First-principles data

When MoW3S8 (R3m) (-1.5% biaxial strain in the (0001) plane) is calculated with GFN1-xTB (tight binding), the energy relative to the unstrained cell is 5.584 meV/atom and the mean in-plane stress, positive in tension is -3.608 GPa.
When SnPbGe2 (P-4m2, No. 115) (-3% [001] uniaxial strain, lateral dimensions fixed) is calculated with DFT (PBE) (remark: doubtful: it includes the strain energy of another functional's geometry), the energy relative to the unstrained cell is 21.61 meV/atom.
When ordered W0.125Mo0.875N (P-6m2, No. 187) (-2% strain applied along the [1-100] axis) is calculated with DFT (PBEsol), the energy relative to the unstrained cell is 7.251 meV/atom and the uniaxial stress, positive in tension is -11.66 GPa.
We ran PET-MAD-S 1.6 (machine-learned potential) on CPb3 (P-4m2, No. 115) (under biaxial strain of +3% in the (001) plane, other dimensions fixed) and found that its energy relative to the unstrained cell is 12.63 meV/atom and its mean in-plane stress, positive in tension is 2.271 GPa.
When wurtzite BeTe (P63mc) (-1.5% biaxial strain in the (0001) plane) is calculated with PET-MAD-S 1.6 (machine-learned potential), the energy relative to the unstrained cell is 4.406 meV/atom and the mean in-plane stress, positive in tension is -2.132 GPa.
When ordered Mg0.5Zn0.5O (R3m, No. 160) (-1.2% isotropic strain within the (0001) plane) is calculated with DFT-LDA, the energy relative to the unstrained cell is 2.762 meV/atom and the mean in-plane stress, positive in tension is -3.243 GPa.
When GeSc2Se2Te2 (Imm2, No. 44) (under biaxial strain of -3% in the (001) plane, other dimensions fixed) is calculated with DFT-LDA, the energy relative to the unstrained cell is 28.77 meV/atom and the mean in-plane stress, positive in tension is -6.479 GPa.
We ran PBE+D3(BJ) on CdAsTe3 (C2/m, No. 12) (under biaxial strain of -3% in the (001) plane, other dimensions fixed) (remark: doubtful) and found that its energy relative to the unstrained cell is 12.70 meV/atom.
When Mg3Al4 (C2/m, No. 12) (+2% isotropic strain within the (001) plane) is calculated with r2SCAN meta-GGA (remark: doubtful: it includes the strain energy of another functional's geometry), the energy relative to the unstrained cell is 0.055 meV/atom.
We ran PET-MAD-S 1.6+D3(BJ) (machine-learned potential) on BaZrSi3O9 (P-6c2) (-4.5% biaxial strain in the (0001) plane, other dimensions held) and found that its energy relative to the unstrained cell is 47.89 meV/atom and its mean in-plane stress, positive in tension is -13.45 GPa.
When SnPtS2Se2 (P3m1) (+1.2% uniaxial strain along [1-100]) is calculated with PBE+D3(BJ), the energy relative to the unstrained cell is 1.142 meV/atom and the uniaxial stress, positive in tension is 1.409 GPa.
We ran PET-OMat-S (machine-learned potential) on MnAs (Pnma) (-1.5% biaxial strain in the (001) plane) and found that its energy relative to the unstrained cell is 4.706 meV/atom and its mean in-plane stress, positive in tension is -3.694 GPa.
We ran DFT (PBE) on ordered SrHf0.5Ti0.5O3 (Amm2, No. 38) (-2% isotropic strain within the (001) plane) and found that its energy relative to the unstrained cell is 11.06 meV/atom and its mean in-plane stress, positive in tension is -6.546 GPa.
We ran PET-OMat-S (machine-learned potential) on ordered Ba0.5Sr0.5F2 (Pmn2_1, No. 31) (+2.4% shear, axes [010] and [100]) and found that its energy relative to the unstrained cell is 0.796 meV/atom and its shear stress is 0.612 GPa.
When K3TeF (Pm-3m, No. 221) (+2.4% isotropic strain within the (001) plane) is calculated with PET-OMat-S (machine-learned potential), the energy relative to the unstrained cell is 4.421 meV/atom and the mean in-plane stress, positive in tension is 0.878 GPa.
When PtIrSi2 (Pmn2_1, No. 31) (-1% isotropic strain within the (001) plane) is calculated with PET-OMat-S (machine-learned potential), the energy relative to the unstrained cell is 3.540 meV/atom and the mean in-plane stress, positive in tension is -3.813 GPa.
We ran MACE-MPA-0 (machine-learned potential) on ScInGa2O6 (R3, No. 146) (-1.2% strain applied along the [1-100] axis) and found that its energy relative to the unstrained cell is 1.017 meV/atom and its uniaxial stress, positive in tension is -2.421 GPa.
When ordered W0.25Mo0.75S1.25Se0.75 (Cm, No. 8) (+1.5% isotropic strain within the (100) plane) is calculated with PET-MAD-S 1.6+D3(BJ) (machine-learned potential), the energy relative to the unstrained cell is 6.668 meV/atom and the mean in-plane stress, positive in tension is 3.636 GPa.
We ran r2SCAN meta-GGA on a 2D slab of MoSSe (under an in-plane biaxial strain of -2%) and found that its energy relative to the unstrained cell is 13.09 meV/atom and its mean in-plane stress, positive in tension is -3.438 N/m.
When inverse perovskite Ca3SnO (+0.75% strain applied along the [001] axis) is calculated with DFT (PBE), the energy relative to the unstrained cell is 0.268 meV/atom and the uniaxial stress, positive in tension is 0.633 GPa.
We ran GFN1-xTB (tight binding) on 2H-carborundum (P6_3mc, No. 186) (-1% strain applied along the [1-100] axis) and found that its energy relative to the unstrained cell is 1.256 meV/atom and its uniaxial stress, positive in tension is -3.543 GPa.
We ran DFT (PBEsol) on zinc silicon nitride (P3m1, No. 156) (-0.5% strain applied along the [0001] axis) and found that its energy relative to the unstrained cell is 0.320 meV/atom and its uniaxial stress, positive in tension is -1.836 GPa.
We ran Tersoff (force field) on ordered Ge0.625Si0.375 (P3m1, No. 156) (+2.4% isotropic strain within the (0001) plane) and found that its energy relative to the unstrained cell is 14.60 meV/atom and its mean in-plane stress, positive in tension is 4.344 GPa.
When kotoite (Mg3B2O6) (+1.5% isotropic strain within the (010) plane) is calculated with PET-MAD-S 1.6 (machine-learned potential), the energy relative to the unstrained cell is 4.075 meV/atom and the mean in-plane stress, positive in tension is 4.600 GPa.